crystal; functional; shortest bond from adsorbate Al to surface Mo [Å]; shortest bond from adsorbate C to surface Mo [Å]; shortest bond from adsorbate Cl to surface Mo [Å]; longest Al-C bond length within the adsorbate [Å]; Al-Cl bond length within the adsorbate [Å]
Al(CH₃)₂Cl adsorbed on the Mo (111) facet; rev-vdW-DF2; 2.69; 2.27; 2.48; 2.20; 2.39